Simulation summary

ωB97M-V//ωB97X-D3(BJ) predicts that gaseous Mo(NtBu)2H (name: bis(tert-butylimido)hydridomolybdenum) (remark: not checked against measurements; a ground state's spin is unsure) has an adiabatic electron affinity E_ea of 1.40 eV and a vertical photodetachment energy of the anion of 1.93 eV. r2SCAN ΔSCF on HSE06 geometries predicts that the mean line of the regular C atoms inside the 4H-SiC in a stack of nitrided SiO2 on the (11-20) face of 4H-SiC (remark: one small model of the interface) has a C 1s core-electron binding energy (CEBE) from the 4H-SiC VBM, with one-line calibration to experiment of 281.80 eV. r2SCAN meta-GGA predicts that a vanadium-for-Si substitution in alpha-quartz SiO2 (P3221) has a nearest-neighbor V-O distance (charge state 0) of 1.78 Å, a vanadium displacement from the lattice site in the 0 charge state of 0.08 Å, a nearest-neighbor V-O distance (charge state -1) of 1.87 Å and a vanadium displacement from the lattice site in the -1 charge state of 0.12 Å. ωB97X-D3(BJ) predicts that an intermediate of the gas-phase ligand exchange Ir(acac)(CO)2 + SiH3N(CH3)2 → Ir(N(CH3)2)(CO)2 + SiH3OC(CH3)(CHC(CH3)(O)) (singlet, with both the old and the new bonds; acac: acetylacetonate) has an entropy change from the isolated reactants at 298 K and 1 bar of -208.3 J/(mol K) and a total Hirshfeld charge of the reactant 1 fragment of 0.13 e. r2SCAN+rVV10 gives the band of the bend of OH bonded to two Al and Hf (the higher in wavenumber of 2 such; 2 modes per cell) at the reacting site after the step O-HfCl3* + H2O → O-HfCl2(OH)* + HCl (earlier: HfCl4 binds at O-H and loses Cl as HCl) on hydroxylated (0001) surface of α-Al2O3 at a bridging OH coverage of 15.3 nm⁻² (1.4 nm² cell) (remark: not checked against measurements; the product may have lower forms) a per-cell infrared absorption intensity for light polarized normal to the surface of 85 km/mol. harmonic transition-state theory on r2SCAN+rVV10//rev-vdW-DF2 predicts that the reaction AlH(CH3)2* + ScBr3* → AlH(CH3)2Br* + ScBr2* on the Al/Sc-terminated Al3Sc(111) surface (remark: the same calculation in rev-vdW-DF2 missed its lab check on barriers; the saddle is only one stage's, and another may be higher; DFT didn't follow the whole path) has a log10 of the forward rate coefficient in s⁻¹ per surface site at 200 °C, for unit coverages of the reactants of 3.2, a log10 of the forward rate coefficient in s⁻¹ per surface site at 300 °C, for unit coverages of the reactants of 4.9, a log10 of the forward rate coefficient in s⁻¹ per surface site at 400 °C, for unit coverages of the reactants of 6.0 and a base-10 logarithm of the per-site reverse rate constant in s⁻¹ at 300 °C and unit coverages of 13.0. r2SCAN+rVV10 gives HF/Ge(100)-(2×1)-H (one H bonded to each dimer atom) (coverage 0.78 per nm², intact) (remark: not checked against measurements) an adsorption energy (negative if bound) of -0.24 eV. r2SCAN + T-matrix and Boltzmann transport gives a F-for-As substitution in cubic BAs (charge +1, 1 unpaired electron, F relaxed off the site, no free-carrier scattering, 1e20 defects/cm³) (remark: this method missed its lab check on dopants that give free carriers; leaves out scattering by the defect's spin or reorientation) a phonon thermal conductivity k_ph at 300 K for a Casimir length of 20 nm of 15.2 W/(m K), a phonon thermal conductivity k_ph at 300 K for a Casimir length of 100 nm of 30.9 W/(m K) and a phonon thermal conductivity k_ph at 300 K for a Casimir length of 1000 nm of 48.6 W/(m K). optB88-vdW//rev-vdW-DF2 gives HCN* decomposition to CH* + N* on the mixed N–Ti termination of TiN(100) (remark: not checked against measurements) a ΔE of reaction with adsorbates at infinite separation of 1.84 eV. r2SCAN+rVV10 predicts that atomic Br adsorbed on bare C54-TiSi2(001) (coverage 0.64 per nm²) (remark: the clean slab may have lower forms; the thin slab distorts; the surface is metastable, as it has a lower form; a bond of the surface opens) has an adsorbate net charge from Bader analysis of -0.66 e, a change in work function on adsorption (ΔΦ) of 0.15 eV and a magnitude of the net Hirshfeld spin moment on the adsorbate of 0.00 Bohr magnetons. r2SCAN+rVV10 gives a β-Ga2O3(100) slab in vacuum (8 cation layers, bulk space group C2/m) (indexed on a 12.2 × 3.0 × 5.8 Å cell, bare) (remark: not checked against measurements) a mean surface M–(μ_3-O) bond distance of 1.95 Å and an average Bader charge of 3-fold coordinated surface O of -1.27 e. LDA on r2SCAN+rVV10 geometries gives a free-standing (101) film of 8 cation layers cut from polar orthorhombic (Pca21) HfO2 (polar axis c, with 3 × (O added as a peroxide) on each face per 36 Å² cell) (remark: not checked against measurements; includes the effect of the field from its faces' net charge; it may have no barrier to the lower form; only metastable) a slab energy in excess of the bulk crystal and free O2 at 0 K, divided by the total area of both surfaces of 2.118 J/m2, a relative energy ΔE taking the bulk m-phase (P21/c) and isolated O2 at 0 K as zero of 650.0 meV per cation and a reaction energy per O added to the bare film as a peroxide from O2 (negative if favourable) of -0.067 eV. LAK on r2SCAN geometries predicts that an O atom (bonded to 4 In; 3.91 Å from the defect) at interstitial H (charge +1; as a hydroxyl; nearest metals In at 2.6 Å, In at 2.6 Å, In at 2.9 Å, In at 3.0 Å and In at 3.2 Å) in amorphous In2O3 (remark: such values missed their lab check; a learned potential made the glass; the sign means little, as η is near 1) has a ¹⁷O quadrupolar coupling constant C_Q of -1.37 MHz. harmonic transition-state theory on RPBE//rev-vdW-DF2 predicts that the reaction of adsorbed Ti(CH3)Cl2 with adsorbed AlH3Cl to give adsorbed TiH(CH3)Cl2 and adsorbed AlH2Cl on Al-terminated γ-TiAl(110) (remark: may include the slab's own magnetism; a bond is so stretched that an adsorbate may be little more than its pieces; no saddle, as the path falls straight to the products) has a log10 of the forward rate coefficient in s⁻¹ per surface site at 200 °C, for unit coverages of the reactants of 10.3, a log10 of the forward rate coefficient in s⁻¹ per surface site at 300 °C, for unit coverages of the reactants of 10.7 and a log10 of the forward rate coefficient in s⁻¹ per surface site at 400 °C, for unit coverages of the reactants of 11.0. r2SCAN+rVV10//rev-vdW-DF2 predicts that the reaction cyclo[CCCH2CHCHCHCHCH2]* → cyclo[CCCH2CHCHCHCHCH]* + H* on Al/Ir-terminated IrAl(110) (remark: the same calculation in rev-vdW-DF2 missed its lab check) has a forward barrier E_a,fwd, referenced to the adsorbed reactant of 1.73 eV. vdW-DF2 gives C6H5NH2 on clean Cu(111) (coverage 1.14 per nm², intact) a shortest N-Cu bond length between adsorbate and surface of 2.40 Å. RPBE on rescaled r2SCAN geometries gives an unsupported 0.69-nm-thick nanosheet with (111) faces, made of Al (Fm-3m) (3 atomic layers, with 7.3 O atoms/nm² adsorbed in an ordered layer on the top face, 300 K, current along [10-1]) (remark: not checked against measurements) a ballistic electrical conductance per unit transverse length of 5.98 G₀/nm, a Sharvin conductance per unit cross section G_Sh/A of 0.659 ×10¹⁵ S/m², a ballistic conductance per unit area relative to bulk of 0.457, a relative conductivity σ/σ_bulk (constant-τ approximation, same τ for both) of 0.257 and a fraction of the adsorbate-free film's ballistic conductance along the same lattice direction of 0.558. r2SCAN+rVV10 gives a free-standing wurtzite (P6_3mc) ZnO(0001) slab with 3 cation layers (2×2 cell, with 2 × (OH⁻ added on the positive face and H⁺ added on the negative face) per 36 Å² cell) (remark: not checked against measurements) an average bond length d_avg of O coordinated to 4 metal atoms at the surface with positive polarization charge of 1.98 Å, a mean Bader charge of 4-coordinate oxygen at the positively polarised face of -1.26 e, a mean length of the bonds from OH to its 3 coordinating metal ions at the positive polar termination of 2.17 Å and an average net Bader charge of 3-fold cation-coordinated OH at the positive polar surface of -0.69 e. r2SCAN+rVV10 gives a slab model of the orthorhombic Pca21 ZrO2 (111) surface (free-standing, 5 cation layers) (polar axis c, with 1 × (O replaced by N on the positive face and H⁺ added on the negative face) per 46 Å² cell) (remark: not checked against measurements) a mean bond length of N bound to 4 cations (inside the film) of 2.14 Å and a mean Bader charge of N bound to 4 cations (inside the film) of -1.64 e. transition-state theory on HSE06-D3(BJ)//r2SCAN+rVV10 predicts that the reaction butanal → butanal* (bound by its C and its O) on OH-covered Cu2O(100) (5.6 bridging OH per nm²), a model for native Cu oxide (1.43 nm² cell, gas at 10 Pa) (remark: r2SCAN+rVV10 missed its lab check on sticking probabilities; the product can fall back, so it assumes a further step that takes 1 s) has a base-10 logarithm of the per-site net rate in s⁻¹ at 150 °C, assuming no competing reactions of -5.4, a base-10 logarithm of the per-site net rate in s⁻¹ at 250 °C, assuming no competing reactions of -6.6, a base-10 logarithm of the per-site net rate in s⁻¹ at 350 °C, assuming no competing reactions of -7.8 and a base-10 logarithm of the per-site net rate in s⁻¹ at 450 °C, assuming no competing reactions of -8.8. scalar-relativistic r2SCAN predicts that an isolated Ne⁰–Al⁰ atom pair (lowest electronic state found, spin-unrestricted) has a twice the total spin projection (2S_z) at 0.1 Å of 3, a twice the total spin projection (2S_z) at 0.15 Å of 1, a twice the total spin projection (2S_z) at 0.2 Å of 1, a twice the total spin projection (2S_z) at 0.25 Å of 1, a twice the total spin projection (2S_z) at 0.3 Å of 1 and a twice the total spin projection (2S_z) at 0.35 Å of 1. LAK ΔSCF on r2SCAN geometries predicts that a Ga atom (neighbours O at 1.85, 1.92 and 1.92 Å; H at 1.56 Å; nearest metal Zn at 2.82 Å; 1.56 Å from the defect) at an O vacancy holding one H (charge -1; as H on metal; the missing O was bonded to 1 Ga and 3 Zn; nearest metals Ga at 1.7 Å, Zn at 2.0 Å, Zn at 2.7 Å, Zn at 3.1 Å and Zn at 3.2 Å) in amorphous In-Ga-Zn-O (In:Ga:Zn = 1:3:6) (remark: not checked against measurements; a learned potential made the glass; it may ionize in a larger cell; metals trap two of the electrons, and in HSE06 such forms are almost never as stable as charge +1; without the cell's charged background, about 0.2 eV higher per unit of positive charge) has a ΔBE(Ga 2p) relative to the Ga mean in the defect-free film of 0.29 eV. HSE06-D3(BJ) predicts that the band of the N-H stretch of weakly hydrogen-bonded NH bonded to three Al (2 modes per cell) at the reacting site before the step N-H* + HfCl4 → N-HfCl3* + HCl on AlN(10-10) passivated with one NH2 group on every outermost Al and one H atom on every outermost N (0.9 nm² cell) has a mean bond distance of the stretching bonds of 1.026 Å. rev-vdW-DF2 predicts that solid Ru(C12H17O)(C5Me5) (C12H17O has SMILES C=C(C)C=C1C=C([O-])CC(C)(C)C1) (molecular crystal, space group P21/c, 4 formula units per primitive cell) has a mean Ru–C bond distance of 2.206 Å, a nearest O–H distance between neighboring molecules of 2.26 Å, an intermolecular d_min(H···H) of 2.15 Å and a nearest C–H distance between neighboring molecules of 2.72 Å.